First-principles data

When P6_3mc ZnO with a substitutional Sb_Zn concentration of 8.8×10²⁰ cm⁻³ (2.08% of Zn sites) (periodically repeated neutral impurity with 3m point symmetry, at the pure host's r2SCAN lattice constants) is calculated with r2SCAN (remark: not checked against measurements; another form is close in energy, and other methods may prefer it), the c-axis lattice strain upon cell relaxation is 0.821 %, the lattice strain perpendicular to the c axis upon cell relaxation is 0.139 %, the doping-induced linear strain coefficient β (ε = βN) is 4.16 Å^3 and the calculated band gap change due to dopant-induced lattice strain alone is -0.025 eV.